the aqueous equilibrium [Al(H2O)6]³⁺ + Br⁻ ⇌ [AlBr(H2O)5]²⁺ + H2O; PBE0-D3(BJ)/SMD//B3LYP-D4 with no outer waters (remark: the same calculation in ωB97M-V/SMD missed its lab check; the method's mean absolute error on like measurements is 8.8 log units); log10 of the stability constant at 25 °C: 3.0
surface reaction AlH(CH<sub>3</sub>)<sub>2</sub>Br_ads → AlH(CH<sub>3</sub>)Br_ads + CH<sub>3</sub>_ads on Al<sub>3</sub>Ti(110), Al termination; rev-vdW-DF2 (remark: this method missed its lab check; the saddle is mainly another motion than the bond's breaking); forward activation barrier from the adsorbed reactant: 0.24 eV
first intermediate in the aqueous cleavage of the Hf-O bond of HfF3-OSi(OH)3 (a cluster model of a silicate of Hf) by HF, 3 further explicit waters, etchant at 1 mol/L, a path on which the metal first binds the new group; at this point: with the bond whole and a new group other than water on the metal; B3LYP-D4/C-PCM; r(Hf–O_leaving): 2.056 Å
beta-Ga2O3 (C2/m), vacancy of Ga next to a vacancy of O, charge 0, spin 1/2, on the Ga site with 4 O at a mean 1.84 Å and the O site with 3 Ga at a mean 1.91 Å, about Cs symmetry, nucleus: Ga with 6 O at 1.96 to 2.03 Å, part of the defect, 3.67 Å from the atom with the most spin; r2SCAN on HSE06 geometries; C<sub>Q</sub>(⁶⁹Ga): 18.1 MHz; Voronoi spin population of the atom: -0.001 electrons
beta-Si3N4 (P63/m), C on N's site next to C on Si's site, charge +3, on the N site with 3 Si at 1.73 to 1.74 Å, atom: C with 1 N at 1.32 Å, 1 C at 1.46 Å and 1 Si at 2.14 Å, part of the defect; r2SCAN meta-GGA; C Bader charge q (ground state): 0.26 e
zinc selenide ZnSe (F-43m), N on Se's site at the coherent twin boundary on (111), rotational twin, defect charge q = -1; HSE06 on r2SCAN geometries (remark: not checked against measurements); dopant segregation energy at the site closest to the fault plane, taken from the side of the polar fault with the lower dopant energy, negative values meaning segregation is favored: 0.018 eV; minimum segregation energy over sites near the planar fault, for the side of the polar fault on which the defect has the lower energy, negative if bound to the fault: 0.008 eV
reaction Al(C2H5)2(EtCp)* → Al(C2H5)(EtCp)* + C2H5* on Al/Ni-terminated NiAl(110); harmonic transition-state theory on rev-vdW-DF2 (remark: this method missed its lab check on barriers; the path may not begin at the reactant's pose); log10 of the site-normalized backward rate constant in s⁻¹ at unit coverages, 300 °C: 9.9; common logarithm of the reaction probability per molecule striking the surface from the gas at 300 °C: 0.0
the reaction Ru(CH2CHCHCH2)(PhEt)* → Ru(CH2CHCHCH)(PhEt)* + H* on Ru(0001) precovered with 7.5 H per nm², 1.59 nm² cell, PhEt: ethylbenzene; RPBE//rev-vdW-DF2 (remark: the barrier may be far too high, as the path may not begin at the reactant's lowest pose); forward activation barrier from the adsorbed reactant: 1.06 eV; apparent activation barrier, referenced to the gas-phase reactant: 0.82 eV; transition-state energy relative to that on the clean surface, both referenced to the gas phase: 0.38 eV
bare α-Al<sub>2</sub>O<sub>3</sub> (0001) substrate, O atom (in C3H5O2; bonded to C, and to Al of the surface) of reacted EtCOOH (split into C3H5O2 (on Al) and H (on O)), surface concentration Γ = 0.73 nm⁻²; r2SCAN on r2SCAN+rVV10 geometries (remark: other products may be lower); ground-state q<sub>Bader</sub>(O): -1.37 e; O Bader charge (core-hole state, incl. hole charge): -0.77 e; adsorbate Bader electron gain in the core-hole state (overstates charge transfer): 0.11
gas-phase reaction B(OtBu)3 + HF → BF(OtBu)2 + tBuOH; transition-state theory on CCSD(T)//PBE0-D3(BJ) (remark: not checked against measurements; the barrier from the reactants' complex may be much higher); log10 of the pseudo-first-order rate constant in s⁻¹ at 100 Pa of co-reactant and 200 °C: -5.5; log10 of the pseudo-first-order rate constant in s⁻¹ at 100 Pa of co-reactant and 300 °C: -4.1; log10 of the pseudo-first-order rate constant in s⁻¹ at 100 Pa of co-reactant and 400 °C: -3.0
NiSi2 (Fm-3m), randomly placed Si atoms on Ni sites, 5.8 per 100 lattice sites, or 17% of the Ni sites, atoms at rest, averaged over directions; PBEsol + Kubo-Greenwood (remark: not checked against measurements; a cell changed shape, which a film might not allow); residual resistivity ρ<sub>0</sub>: 73.1 uOhm cm; ratio of residual resistivity ρ<sub>0</sub> to defect content: 13 μΩ cm per % of sites
amorphous SiO<sub>2</sub> with a methylated surface, used as a model of SiOCH, having 2.8 Si-CH<sub>3</sub> and 1.4 OH per square nanometer, reaction [C4H6O2]H* + RuO4 → [C4H6O2]ORuO2(OH)* at a full inhibitor layer of butanoic acid (bound by nPrCOOH + OH* → C4H7O2* + H2O; 0.7 per nm²), A = 1.45 nm², P = 10 Pa; transition-state theory on ωB97M-V//r2SCAN+rVV10 (remark: not checked against measurements; its electronic state is in doubt; one patch of a glass that a learned potential made; the product can fall back, so it assumes a further step that takes 1 s; the slab may have a lower form; with estimated vibrations); log10 of the net rate per site in s⁻¹ at 150 °C, ignoring competing reactions: -6.9; log10 of the net rate per site in s⁻¹ at 250 °C, ignoring competing reactions: -5.4; log10 of the net rate per site in s⁻¹ at 350 °C, ignoring competing reactions: -4.4
Si (Fd-3m), ordered alloy with As on 1 of 16 Si sites, F-43m Si<sub>15</sub>As cell, zero net charge, (111)[11-2] shear deformation with all other strains free to relax; r2SCAN meta-GGA; interatomic distance of the Si-Si neighbours stretched most by the load at 36.7% strain in shear: 2.422 Å; interatomic distance of the Si-Si neighbours stretched most by the load at 38.5% strain in shear: 2.426 Å; interatomic distance of the Si-Si neighbours stretched most by the load at 42% strain in shear: 2.433 Å; interatomic distance of the Si-Si neighbours stretched most by the load at 45.5% strain in shear: 2.440 Å; interatomic distance of the Si-Si neighbours stretched most by the load at 49% strain in shear: 2.447 Å
bare (110)-oriented molybdenum surface, N atom (in C5H15N2Si; bonded to 2 C and Si) of reacted SiMe2(NMe2)2 (split into C5H15N2Si (on Mo) and CH3 (on Mo)), surface concentration Γ = 0.89 nm⁻²; RPBE ΔSCF on r2SCAN+rVV10 geometries (remark: not checked against measurements; other products may be lower; the hole is probably overscreened in this small cell); N 1s CLS (reference: N bonded to 2 C and Si in gaseous BDMADMS, adsorbate-free surface WF added): -0.67 eV
In-doped tetragonal (P42/nmc) HfO<sub>2</sub> with In on 12.5% of cation sites and compensating vacancies on 3.12% of O sites, fully relaxed Hf<sub>28</sub>In<sub>4</sub>O<sub>62</sub> supercell, one special quasi-random structure; r2SCAN+rVV10 (remark: the tetragonal cell is distorted, and is tetragonal only on average); average Bader charge of In: 2.01 e; average Bader charge of Hf: 2.73 e; average Bader charge of O: -1.36 e
polar Pca2_1 Hf<sub>0.5</sub>Zr<sub>0.5</sub>O<sub>2</sub>(111) slab between the (0001) faces of two ruthenium electrodes shorted together, 6 cation planes thick, ordered alloy, hcp Ru strained to fit the film, abrupt single-domain model, polarization counted from cubic fluorite, with 1/2 O removed and 1/2 N added for each outermost cation at its top interface, polarized away from the top interface; LDA on r2SCAN+rVV10 geometries (remark: the same calculation in HSE06 missed its lab check); electron SBH at the interface on the tail side of the polarization vector: 1.39 eV; electron injection barrier at the electrode to which the polarization points: 1.70 eV; Schottky barrier for holes Φ<sub>Bp</sub> (P away from the contact): 2.58 eV; Φ<sub>p</sub> (P pointing toward the interface): 2.27 eV